HfZrCu2Ga2 (P-6m2) / r²SCAN / plasma energy ħω_p: 2.71 eV / RMS Fermi velocity: 4.63 ×10⁵ m/s / ρλ: 33.4 ×10⁻¹⁶ Ω m² / ωp,min: 2.03 eV / largest intraband plasma frequency: 3.00 eV / best-axis ρλ: 28.4 ×10⁻¹⁶ Ω m²